Computed values

Formula, Symmetry, System, lab value, Method, Remark, Specific surface energy [J m-2]
O5 Ta2, "Cmmm, orthorhombic", "(110) slab, 11.1 Å slab", -, LDA, doubtful: it includes the strain energy of another functional's geometry, 0.86
zinc-blende GaAs, "F-43m, cubic", "(110) slab, 12.2 Å slab", "surface energy = 0.76 J/m² (single crystal, (110) face, double cantilever beam)", bond-order (force field), -, 1.09
Mo1 Ta1, "Cmmm, orthorhombic", "(010) slab, 9.3 Å slab", -, PBE, -, 2.50
L10 NiFe, "P4/mmm, tetragonal", "(110) slab, 7.0 Å slab", -, PBEsol, -, 2.76
LiCaAlF6, P312, "(11-20) surface, 5.0 Å film", -, PBEsol, -, 0.71
Ga1 Pt1, "P2_13, cubic", "(001) slab, 9.9 Å slab", -, PBE, -, 0.99
orthorhombic PtSi, "Pnma, orthorhombic", "(100) slab, 11.2 Å slab", -, PBEsol, -, 1.74
Ti2Co4AgAl, Cmmm, "(100) surface, 9.1 Å film", -, PBEsol, -, 2.47